First-principles data

GeP2Te4 in I-4m2 was studied in DFT-PBE, where its density of states within about 0.2 eV of the Fermi energy equals 0.488 states/eV per atom.
TaC in F-43m was studied in LDA+SOC, where its density of states within about 0.2 eV of the Fermi energy equals 0.365 states/eV per atom and its mean magnitude of the group velocity on the Fermi surface equals 6.810 10⁵ m/s.
Within PW91, Mo2Ru3 in R-3m (under biaxial strain of +2% in the (10-10) plane, other dimensions fixed) is found to have a density of states within about 0.2 eV of the Fermi energy of 1.291 states/eV per atom.
Ta in Fm-3m was studied in DFT-PBE, where its density of states within about 0.2 eV of the Fermi energy equals 1.172 states/eV per atom and its mean magnitude of the group velocity on the Fermi surface equals 5.830 10⁵ m/s.
L12 Pt3Mn (fixed Pt3Zn cell) was studied in MS2, where its density of states within about 0.2 eV of the Fermi energy equals 0.712 states/eV per atom, its spin polarization near the Fermi level equals 22.13 % and its maximum atom-resolved spin moment equals 3.793 Bohr magnetons. In experiments on unstrained Pt3Mn (Cu3Au type, Pm-3m), the ordered moment is 3.6 μB (for Mn, 77 K, neutron diffraction and magnetization).
Within DFT-PBEsol, RhAuPb4 in I422 is found to have a density of states within about 0.2 eV of the Fermi energy of 0.512 states/eV per atom.
LiScTa in P63/mmc was studied in DFT-PBE, where its density of states within about 0.2 eV of the Fermi energy equals 1.356 states/eV per atom.
LaB6 in Pm-3m was studied in optB88-vdW, where its density of states within about 0.2 eV of the Fermi energy equals 0.124 states/eV per atom, its Hill shear modulus equals 127.8 GPa, its VRH-averaged elastic modulus E equals 307.9 GPa, its second-order elastic constant C11 equals 461.3 GPa, its second-order elastic constant C12 equals 29.48 GPa and its second-order elastic constant C44 equals 88.74 GPa. Experimentally, it has a Young's modulus of 478 GPa (CaB6 type), a C11 of 453.3 GPa (single crystal, 300 K, sound velocity), a C12 of 18 GPa (single crystal, 200 K, ultrasonic) and a C44 of 90.1 GPa (single crystal, 300 K, sound velocity).
bcc Sr was studied in WC, where its density of states within about 0.2 eV of the Fermi energy equals 0.860 states/eV per atom, its mean magnitude of the group velocity on the Fermi surface equals 3.276 10⁵ m/s, its Hill shear modulus equals 8.95 GPa, its VRH-averaged elastic modulus E equals 22.41 GPa, its second-order elastic constant C11 equals 19.52 GPa and its second-order elastic constant C12 equals 12.89 GPa. Measurements on Sr (Fm-3m) find a Young's modulus of 15.7 GPa. Measurements on Sr (fcc, Fm-3m) find a shear modulus of 6.08 GPa (298 K, annealed).
RhNiAl2 in P4/mmm ((001) plane strained biaxially by -1.2%) was studied in DFT-PBE, where its density of states within about 0.2 eV of the Fermi energy equals 0.394 states/eV per atom and its mean magnitude of the group velocity on the Fermi surface equals 5.035 10⁵ m/s.
Within DFT-r2SCAN, CuW in P4/mmm is found to have a density of states within about 0.2 eV of the Fermi energy of 0.799 states/eV per atom and a mean magnitude of the group velocity on the Fermi surface of 4.707 10⁵ m/s.
Within RPBE, TiTaO4 in I-4m2 (at 12 GPa) is found to have a density of states within about 0.2 eV of the Fermi energy of 0.483 states/eV per atom.
ThPt2 in Fd-3m was studied in DFT (LDA), where its density of states within about 0.2 eV of the Fermi energy equals 0.843 states/eV per atom.
Within DFT-PBEsol, FePtPdNi in P2/m is found to have a density of states within about 0.2 eV of the Fermi energy of 1.073 states/eV per atom, a mean magnitude of the group velocity on the Fermi surface of 2.968 10⁵ m/s, a spin polarization near the Fermi level of -61.87 % and a maximum atom-resolved spin moment of 2.946 Bohr magnetons.
Co3NiSi4 in R3 ([1-100] axis strained uniaxially by -1.5%) was studied in DFT-PBEsol, where its density of states within about 0.2 eV of the Fermi energy equals 0.391 states/eV per atom, its strain energy Es equals 2.433 meV/atom and its uniaxial stress σ (positive in tension) equals -4.874 GPa.
InBNP in Pmm2 was studied in r2SCAN+rVV10, where its density of states within about 0.2 eV of the Fermi energy equals 0.217 states/eV per atom.